{"compound": "CoVO4", "space_group": "Cmcm", "system": "Se substituting for O (2-fold site), 1 in 24", "method": "GW (G0W0 from HSE06)", "calculated widest DOS gap near the Fermi level EF [eV]": 2.522, "calculated E_gap (HOMO-LUMO) [eV]": 2.522}
{"compound": "Ca4GeTe2S3", "space_group": "C2", "method": "TPSS", "remark": "doubtful", "average electron effective mass [m0]": 0.47}
{"compound": "HfTiZr2Co2Si4", "space_group": "C222, no. 21", "method": "N12", "calculated bandgap energy [eV]": 0.00}
{"compound": "Sc6Ge2PS3", "space_group": "P-1, no. 2", "system": "O_S center (site 1 of 2), 1/9 substitution", "method": "GAM", "remark": "doubtful: it includes the strain energy of another functional's geometry", "substitution energy E_sub [eV]": -0.85}
{"compound": "Y3AgPd2Si2Ge", "space_group": "Amm2, no. 38", "method": "DFT (LDA)", "remark": "doubtful: it includes the strain energy of another functional's geometry", "formation energy [eV atom⁻¹]": -0.90}
{"compound": "Sr2CoReO6", "space_group": "P2_1/c, no. 14", "system": "N_O center (site 1 of 3), 1/24 substitution", "method": "DFT (r2SCAN)", "remark": "not the ground state", "substitution energy E_sub [eV]": 2.64}
{"compound": "(010)-oriented K2HgTe2 surface", "space_group": "C2/m, no. 12", "system": "7.0-Å-thick slab", "method": "hybrid DFT (HSE06)", "avg. NN distance rNN [Å]": 2.982, "extent of the slab's atomic coordinates along the surface normal [Å]": 3.777, "minimum atomic pair distance r_min [Å]": 2.610}
{"compound": "SnSi5N8", "space_group": "Pm, no. 6", "system": "In_Si center (site 5 of 5), 1/10 substitution", "method": "LMBJ", "calculated widest DOS gap near the Fermi level EF [eV]": 2.239, "calculated E_gap (HOMO-LUMO) [eV]": 0.919}
{"compound": "RaMg2S3", "space_group": "Immm, no. 71", "system": "Bi_S center (6-fold site), 1/27 substitution", "method": "hybrid DFT (HSE06)", "calculated widest DOS gap near the Fermi level EF [eV]": 0.969, "calculated E_gap (HOMO-LUMO) [eV]": 0.948, "total spin moment ms of the cell [Bohr magnetons]": 1, "maximum local spin moment [Bohr magnetons]": 0.323}
{"compound": "(100)-oriented Ag4Al5 surface", "space_group": "I4/mmm, no. 139", "system": "4.3-Å-thick slab", "method": "DFT (r2SCAN)", "avg. NN distance rNN [Å]": 2.721, "extent of the slab's atomic coordinates along the surface normal [Å]": 2.802, "minimum atomic pair distance r_min [Å]": 2.704}
{"compound": "(101)-oriented TiW2 surface", "space_group": "I4/mmm, no. 139", "system": "11.9-Å-thick slab", "method": "r²SCAN+SOC", "surface energy [J m⁻²]": 3.20}
{"compound": "D022 tantalum trialuminide", "space_group": "I4/mmm, no. 139", "system": "Pb_Al center (site 1 of 2), 1/27 substitution", "method": "hybrid DFT (HSE06)", "mean density of states in a window of roughly ±0.4 eV centred on EF [states/eV per atom]": 0.141}